{"compound": "BaAuSeF", "space_group": "P4/nmm", "method": "vdW-DF3-opt1", "remark": "without LO-TO splitting", "highest zone-center phonon frequency [cm⁻¹]": 259}
{"compound": "LaGaO", "space_group": "P4/nmm", "method": "r2SCAN meta-GGA", "remark": "without LO-TO splitting", "highest zone-center phonon frequency [cm⁻¹]": 453}
{"compound": "Ti4AlC2O", "space_group": "P-6m2", "method": "HSE06 hybrid DFT", "remark": "without LO-TO splitting", "highest zone-center phonon frequency [cm⁻¹]": 698}
{"compound": "MgSn4S2Te3", "space_group": "I4/mmm", "method": "DFT (PBEsol)", "remark": "without LO-TO splitting", "highest zone-center phonon frequency [cm⁻¹]": 190}
{"compound": "Rb3AlF6", "space_group": "I4/mmm", "method": "PET-MAD-S 1.6 (machine-learned potential)", "remark": "without LO-TO splitting", "highest zone-center phonon frequency [cm⁻¹]": 631}
{"compound": "U2IrC2", "space_group": "I4/mmm", "method": "DFT (PBEsol)", "remark": "without LO-TO splitting", "highest zone-center phonon frequency [cm⁻¹]": 651}
{"compound": "CaBSbO5", "space_group": "P3121", "method": "SevenNet-l3i5 (machine-learned potential)", "remark": "without LO-TO splitting", "highest zone-center phonon frequency [cm⁻¹]": 1077}
{"compound": "KZnN3O6", "space_group": "R3", "method": "DFT (PBEsol)", "remark": "without LO-TO splitting", "highest zone-center phonon frequency [cm⁻¹]": 1422}
{"compound": "AlSbSSe3", "space_group": "P1", "method": "MACE-MPA-0+D3(BJ) (machine-learned potential)", "remark": "doubtful: it relaxed to a cell whose proportions differ from the given one's by over 8%; without LO-TO splitting", "highest zone-center phonon frequency [cm⁻¹]": 400}
{"compound": "P2Se3", "space_group": "P-3m1", "method": "DFT-LDA", "remark": "without LO-TO splitting", "highest zone-center phonon frequency [cm⁻¹]": 373}
{"compound": "calcium metatantalate", "space_group": "C2/m", "method": "MACE-MPA-0 (machine-learned potential)", "remark": "without LO-TO splitting", "highest zone-center phonon frequency [cm⁻¹]": 810}
{"compound": "K2Cu", "space_group": "P6/mmm", "method": "HSE06 hybrid DFT", "remark": "without LO-TO splitting", "highest zone-center phonon frequency [cm⁻¹]": 120}
{"compound": "Ni4B", "space_group": "R-3m", "method": "SevenNet-0 (machine-learned potential)", "remark": "without LO-TO splitting", "highest zone-center phonon frequency [cm⁻¹]": 740}
{"compound": "Ni7Cu2", "space_group": "P-62m", "method": "r2SCAN meta-GGA", "remark": "doubtful; without LO-TO splitting", "highest zone-center phonon frequency [cm⁻¹]": 290}
{"compound": "CaLiSeF", "space_group": "P4/nmm", "method": "WC", "remark": "without LO-TO splitting", "highest zone-center phonon frequency [cm⁻¹]": 454}
{"compound": "W3ReMn8", "space_group": "P3m1", "method": "MACE-MPA-0 (machine-learned potential)", "remark": "without LO-TO splitting", "highest zone-center phonon frequency [cm⁻¹]": 284}